Computed values

In2CN (R-3m, No. 166), constrained to the Sc2CN lattice by PBE => Debye temperature (elastic) 492.7 K
rocksalt AlN by MACE-MPA-0 (machine-learned potential) => Debye temperature (elastic) 1190 K [experiment: AlN (wurtzite, P63mc): Debye temperature 1150 K]